Simulation summary

clean Si(111)-2×2 with adatoms, reaction SiHCl3(g) → SiCl3* + H* (dissociative adsorption; SiCl3 goes to the Si rest atom and H to the Si adatom) at an adatom and the nearest rest atom (bare Si and bare Si), 1.54 nm² cell by r2SCAN+rVV10 -> length of the new Si-Si bond in the product 2.34 Å, equilibrium length of the product's newly created H-Si bond 1.50 angstrom
clean Si₀.₇₅Ge₀.₂₅(001)-(2×1) with ain-plane = a_Si (ε = −1.0%), reaction Si2H6(g) → Si2H5* + H* (dissociative adsorption) at the two atoms of one dimer (bare Si and bare Si), 2.36 nm² cell by r2SCAN+rVV10 (remark: one random arrangement of the alloy) -> interatomic distance of the newly created Si-Si bond in the reaction product 2.34 angstrom, formed H-Si bond length in the final state (FS) 1.49 angstrom